## Cs2CdSe2 (Ibam)
PBEsol results
volume: 37.4 Å^3/atom

## K2CdSiTe4 (I-42m), +1% biaxial strain in the (110) plane
r2SCAN results
volume: 34.1 Å^3/atom

## In7Te (Fm-3m), -1.6% uniaxial strain along [111]
r2SCAN+SOC results
remark: doubtful: the k-mesh, or the interpolation on it, may be too coarse
average DOS within approximately ±0.2 eV of the Fermi level: 0.360 states/eV per atom

## Ta5Ag (C2/m)
HISS results
theoretical band gap: 0.00 eV